r²SCAN+rVV10 gives the reaction Si-O + NH3 → Si-NH2 + H-O of one molecule with one Si-O bond in amorphous Si2N2O (at one 1.63 Å bond picked for a low transition state, with the attacked Si bonded to 3 O and 1 N, and the leaving O to 2 Si at an angle of 122° to the bond, in the product) (remark: a learned potential made the glass; the attacked bond doesn't fully break) a Bader charge of the attacked Si of 3.19 e, a Bader charge of the leaving O of -1.52 e, a Bader charge of the molecule's N of -1.60 e and a Bader charge of the transferred H of 0.67 e. PBEsol gives In-substituted m-phase ZrO₂ (P21/c) with an In cation fraction of 6.25% and a compensating O-vacancy fraction of 1.56% (clamped to the polar phase's (001) plane at +2% biaxial strain, in its own lowest orientation, one quasi-random Zr30In2O63 cell) (remark: not checked against measurements) a mean static permittivity (at fixed strain) of 20.2, a static permittivity normal to the film (at fixed strain, with its long axis in the film's plane and its twofold axis in the film's plane) of 22.8, a mean optical permittivity of 5.23, a lowest principal static permittivity (at fixed strain) of 17.0, a middle principal static permittivity (at fixed strain) of 20.8 and a highest principal static permittivity (at fixed strain) of 22.8. B2GP-PLYP-D3(BJ)//ωB97X-D3(BJ) gives the gas-phase dissociative ionization e⁻ + SiCl2(OiPr) → SiCl(OiPr)⁺ + Cl + 2 e⁻ (remark: not checked against measurements) a thermochemical threshold energy at 0 K of 11.47 eV. HSE06 gives W on C's site in 3C-SiC (space group F-43m) an emission width at 300 K (hole capture at charge +1) of 0.39 eV. RPBE//rev-vdW-DF2 predicts that the reaction SiF3CH3* → SiF2CH3* + F* on Si-terminated CoSi2(111) (remark: the reactant is unbound in this method, so this means little) has an activation barrier from the adsorbed reactant of 1.42 eV. HSE06 predicts that a Ti-site vacancy in antiferrodistortive O₃SrTi (charge -3, spin 1/2, about C1 symmetry, nucleus: O with 2 Ti at 1.90 to 2.06 Å and 3 Sr at 2.68 to 2.83 Å, 5.12 Å from the atom with the most spin) (remark: this charge is never the stable one; some of the distortion may be the host's own) has a principal ¹⁷O hyperfine value (smallest in size) of -0.08 MHz, a principal ¹⁷O hyperfine value (middle in size) of -0.11 MHz, a principal ¹⁷O hyperfine value (largest in size) of -9.17 MHz and a core-polarization part of the isotropic ¹⁷O hyperfine coupling of 2.57 MHz. RPBE ΔSCF on r²SCAN+rVV10 geometries gives an F atom (bonded to C) of intact adsorbed CF on clean (110) surface of NiAl (coverage 1.08 per nm²) (remark: its lab check passed, but had no case like this; at best metastable, as a reacted form is lower) a core-level F 1s binding energy (from the Fermi level, calibrated to one measured line) of 684.90 eV. RPBE//rev-vdW-DF2 predicts that IrH(PF₃)₂(a) → IrH(PF₃)(a) + PF₃(a) on the iridium (111) surface (remark: the saddle has no imaginary mode on a rigid slab) has an activation barrier from the adsorbed reactant of 0.63 eV. ωB97X-D3(BJ) gives gaseous H2O a dipole moment of 2.05 D. transition-state theory on r²SCAN+rVV10 gives the reaction RuO4 → RuO4* (between the inhibitors) at a full inhibitor layer of trichloro(propyl)silane (bound by Si(nPr)Cl3 → SiC3H7Cl2* + Cl*; 2.0 per nm²) on clean copper (111) surface (1.48 nm² cell, gas at 10 Pa) (remark: not checked against measurements; from a constrained structure, not a true saddle; the inhibitors move aside, over an unknown barrier; the top may be a constrained point on the way into the layer; with estimated vibrations) a log10 of the net rate per site in s⁻¹, ignoring competing reactions (150 °C) of 4.0, a log10 of the net rate per site in s⁻¹, ignoring competing reactions (250 °C) of 3.5 and a log10 of the net rate per site in s⁻¹, ignoring competing reactions (350 °C) of 3.1. HSE06 gives an interstitial Ru atom in ferroelectric LiNbO₃ (remark: a lower state may be missing; a further charge may be stable; the carriers may be the host's own; a charge may not be stable; this method missed its lab check) a highest stable charge of 6 e. HSE06 on r²SCAN geometries gives a Zn atom (neighbours O at 1.94, 1.97, 1.97 and 2.15 Å; nearest metal Ga at 2.73 Å; 2.83 Å from the defect) at an O vacancy (charge +1; the missing O was bonded to 1 In, 1 Ga and 2 Zn; nearest metals Zn at 1.8 Å, Zn at 1.9 Å, Ga at 2.3 Å, In at 2.5 Å and Zn at 2.8 Å) in amorphous In-Ga-Zn oxide (In:Ga:Zn = 1:3:6) (remark: a learned potential made the glass; this form is never the stable one in HSE06) a net s spin on the atom (in its PAW sphere) of 0.000 electrons, a net p spin on the atom (in its PAW sphere) of 0.002 electrons and a net d spin on the atom (in its PAW sphere) of 0.005 electrons. rev-vdW-DF2 predicts that CHC(ads) on (Ni,Si)-terminated NiSi(111) (Si precoverage = 13.0 atoms/nm²) (1.16 nm² cell) has a shortest bond from adsorbate C to surface Si of 1.81 Å, a C-C bond length within the adsorbate of 1.47 Å and a C-H bond length within the adsorbate of 1.10 Å. LAK on r²SCAN geometries gives an In atom (bonded to 4 O; 3.50 Å from the defect) at interstitial H (charge +1; as a hydroxyl; nearest metals Ga at 2.7 Å, In at 2.8 Å, In at 2.8 Å, In at 2.8 Å and Zn at 2.9 Å) in amorphous In-Ga-Zn-O (In:Ga:Zn = 3:1:2) (remark: such values missed their lab check, which had only other elements; a learned potential made the glass; includes a lasting rearrangement of the glass) a quadrupole coupling C_Q of ¹¹⁵In of 184 MHz. PBEsol ΔSCF on r²SCAN+rVV10 geometries gives a C atom (in C3H9Si; bonded to 3 H and Si, and to Ti of the surface) of reacted SiHMe3 (split into C3H9Si (on Si and Ti) and H (on Si and Ti)) on clean C54-TiSi₂(001) (coverage 0.64 per nm²) (remark: its lab check passed, but had no case like this; the thin slab distorts; the surface is metastable, as it has a lower form; other products may be lower) a core-level C 1s binding energy (from the Fermi level, calibrated to one measured line) of 284.59 eV. r2SCAN predicts that a Sn atom occupying a B lattice site in zinc-blende BP (space group F-43m) (charge +1) has a displacement of Sn from the lattice site of 0.00 Å. r2SCAN predicts that an O atom (bonded to 3 In and 1 Ga; 3.34 Å from the defect) at interstitial H (charge -1; as a hydroxyl; nearest metals In at 2.6 Å, In at 2.8 Å, Zn at 2.8 Å, In at 2.9 Å and Zn at 3.0 Å) in amorphous In-Ga-Zn-O (In:Ga:Zn = 4:2:3) (remark: not checked against measurements; a learned potential made the glass; it may ionize in a larger cell; metals trap two of the electrons, and in HSE06 such forms are almost never as stable as charge +1; without the cell's charged background, about 0.2 eV higher per unit of positive charge; with the core hole its sign may differ) has an initial-state O 1s binding-energy shift (relative to its element's mean in the defect-free film) of -0.24 eV and an initial-state O 1s binding-energy shift (relative to the same atom without the defect) of -0.36 eV. transition-state theory on optB88-vdW//r²SCAN+rVV10 predicts that the reaction O-H* + Ru(PhEt)(Et-chd) → O-Ru(PhEt)(Et-chd·H)* (Ru(PhEt)(Et-chd) = (1-ethyl-1,4-cyclohexadiene)(ethylbenzene)ruthenium) at a full inhibitor layer of (dimethylamino)trimethylsilane (bound by SiMe3(NMe2) + H* → SiC3H9* + C2H7N; 2.8 per nm²), less one molecule per cell, on amorphous SiO2 with 4.1 OH per nm² (1.45 nm² cell, gas at 10 Pa) (remark: not checked against measurements; an unconfirmed saddle; one patch of a glass that a learned potential made; the slab has a lower form; with estimated vibrations) has a Arrhenius activation energy of the reaction from the adsorbed state (250 °C) of 1.06 eV, a log10 of the rate constant of the reaction from the adsorbed state in s⁻¹ (250 °C) of 2.8, a log10 of the reverse rate constant in s⁻¹ (250 °C) of 10.8 and a log10 of the forward rate per site in s⁻¹, ignoring the reverse reaction (250 °C) of -2.2. HSE06 gives a Ga-site vacancy next to a Sc atom occupying a Ga lattice site in GaN (net spin 2 μB at charge -1 and 1 μB at charge -2) (remark: such values missed their lab check) an emission width at 0 K (hole capture at charge -2) of 0.37 eV. r2SCAN predicts that polar orthorhombic (Pca2_1) ZrO₂, Al on 12.5% of cation sites, Ge on 6.25% of cation sites, compensating O vacancies on 3.12% of O sites (stress-free, one quasi-random Zr26Al4Ge2O62 cell, single domain, axis 1 the long one and 3 along the polarization as counted from fluorite) (remark: not checked against measurements; the polar phase is strongly distorted) has a piezoelectric constant e33 of -1.78 C/m², a piezoelectric constant e31 of -2.02 C/m², a piezoelectric constant e32 of -1.44 C/m², a piezoelectric constant e15 of 0.08 C/m² and a piezoelectric constant e24 of 0.55 C/m². r²SCAN on r²SCAN+rVV10 geometries predicts that Al in place of Zr paired with a vacancy of O at the 180° domain wall on (010) in polar orthorhombic (Pca21) ZrO2 (with the tetragonal pattern reversed and the polar layers in register, which is locally Pbca, charge +1, defect at (0, 0, 0) and (-0.25, -0.25, 0.25) of the non-polar parent's cell, 3-fold O site, one defect per 54 Å² of wall) (remark: not checked against measurements; uncorrected for its images' field, which can attract the wall) has a binding energy to the wall (positive if they attract) of 0.042 eV and a size of its energy difference between the two domains of 0.000 eV. DD-RSH-CAM gives a Mo atom occupying a Mg lattice site in rutile F₂Mg (remark: a further charge may be stable; the carriers may be the host's own; a charge may not be stable) a highest stable charge of 4 e. r2SCAN predicts that a Ga atom (bonded to 4 O; 3.93 Å from the defect) at an O vacancy holding one H (charge +1; as H on metal; the missing O was bonded to 1 In and 2 Zn; nearest metals Zn at 1.5 Å, Zn at 1.6 Å, In at 2.5 Å, Ga at 2.9 Å and Zn at 3.4 Å) in amorphous InGaZnO4 of low density (5.53 g/cm³) (remark: not checked against measurements; a learned potential made the glass; without the cell's charged background, about 0.2 eV higher per unit of positive charge; with the core hole its sign may differ) has an initial-state Ga 1s binding-energy shift (relative to its element's mean in the defect-free film) of -0.46 eV and an initial-state Ga 1s binding-energy shift (relative to the same atom without the defect) of -0.31 eV. transition-state theory on RPBE//r²SCAN+rVV10 predicts that the ligand transfer O* + SF4 → O-SF3* + F*, which hands F to a top Mo atom (originally bonded to 6 O) on clean (010) facet of α-MoO₃ (1.29 nm² cell) (remark: not checked against measurements; a lower path may exist; the slab may be too thin) has a log10 of the rate of crossing the barrier in s⁻¹ (from the gas at 1 Torr, per free site, 150 °C) of -16.5, a log10 of the rate of crossing the barrier in s⁻¹ (from the gas at 1 Torr, per free site, 250 °C) of -13.3 and a log10 of the rate of crossing the barrier in s⁻¹ (from the gas at 1 Torr, per free site, 350 °C) of -11.0.